Calculated properties

Formula, System, Theory, Remark, d_min(O–Si) [Å], O-Si bond length (max) [Å], Interatomic distance of the O-Ru bond (substrate to adsorbate) [Å]
(101) surface of α-cristobalite SiO₂ with a single-silanol density of 4.9 nm⁻², "surface O atom (bonded to 2 Si, and to Ru of the adsorbate; 2.0 Å below the adsorbate-free surface's top heavy atom) beside the adsorbed product of the step O-Ru(C5H5)* + H2O → O-Ru(OH)* + CpH (earlier: RuCp2 binds at O-H and loses Cp as CpH), surface coverage 0.61 nm⁻²", r²SCAN+rVV10, another spin state is lower; the product may have lower forms, 1.64, 1.68, 2.14